ωB97M-V/C-PCM//B3LYP-D4 run on anionic HF₂⁻ etching of the In-O bond of the In(OH)₂(H₂O)-OZn(OH)(H₂O)₂ cluster (model of an In, Ga, Zn or Sn oxide, e.g. IGZO or ITO) in water, 3 further explicit waters, etchant at 1 mol/L, an alternative to the lowest path found, a path on which the metal first binds the new group (remark: this method missed its lab check; the metal has fewer neighbors than in many solids, so may react far more easily than its film; the metal may hold too few waters; ωB97M-V's barriers on metals are below measured ones; forms with a further bridge, which can be much lower, were left out) finished: Gibbs energy barrier at 25 °C (largest rise from the reactants or any minimum reached first) = 39.7 kJ/mol
harmonic transition-state theory on optB88-vdW//rev-vdW-DF2 run on SiHF₂* → SiF₂* + H* on Si-terminated HfSi(210) (b < c < a) (remark: the same calculation in rev-vdW-DF2 missed its lab check on barriers) finished: log10 of the forward rate constant in s⁻¹ (200 °C) = 9.5, log10 of the forward rate constant in s⁻¹ (300 °C) = 10.1, log10 of the forward rate constant in s⁻¹ (400 °C) = 10.5, log10 of the backward rate constant in s⁻¹ (300 °C, per site at unit coverages) = 11.2
r2SCAN-D4/SMD//B3LYP-D4 run on the aqueous cleavage of the Si-N bond of SiF3-N(CH3)2 (a cluster model of SiCN) by H3PO4, 3 further explicit waters, etchant at 1 mol/L, associative path (remark: this method missed its lab check; another path, with a much lower barrier, may be taken instead; rough, as its top isn't a saddle; ωB97M-V's Si-N barriers are far below those from measured etch rates) finished: Gibbs energy barrier at 25 °C (largest rise from the reactants or any minimum reached first) = 65.8 kJ/mol, log10 of the Eyring rate per bond in s⁻¹ (25 °C, 1 mol/L of etchant) = 1.3
HSE06 run on m-zirconia, Ta_{Zr}–Sr_{Zr} center, charge 0, spin 1/2, about C1 symmetry, nucleus: Zr with 7 O at 2.04 to 2.31 Å, 3.91 Å from the atom with the most spin (remark: this charge is never the stable one; the sign means little, as η is near 1) finished: quadrupole coupling eQVzz/h of ⁹¹Zr = 23.3 MHz, field-gradient asymmetry η = 0.99